Computed values

When the etch step (*Si)(*SiH)2SiH + HCl(g) → (*SiH)2SiHCl + *SiH (HCl breaking the Si-Si back bond) on Si(110) with a monolayer of H (one on each outermost Si atom) (A_cell = 1.25 nm²) is calculated with HSE06-D3(BJ)//r²SCAN+rVV10 (remark: r2SCAN+rVV10 missed its lab check on barriers), the E_a (from the adsorbed state) is 2.27 eV, the ΔE‡ measured from the separated reactants is 2.10 eV, the reverse barrier is 2.42 eV and the overall energy barrier (largest rise from any state to a later one) is 2.27 eV. We ran HSE06-D3(BJ)//r²SCAN+rVV10 on the reaction O-H* + Si(nPr)(OMe)3 → O-Si(OMe)3* + C3H8 (first ligand exchange) on a-SiO2 surface, OH coverage 4.1 nm⁻² (in-plane supercell area 1.45 nm²) (remark: r2SCAN+rVV10 missed its lab check on barriers; one patch of a glass that a learned potential made) and found that its E_a from the adsorbed state is 2.33 eV, its apparent barrier referenced to separated reactants is 0.79 eV, its backward barrier from the adsorbed products is 3.33 eV and its overall energy barrier including desorption (largest rise from any state to a later one) is 2.33 eV.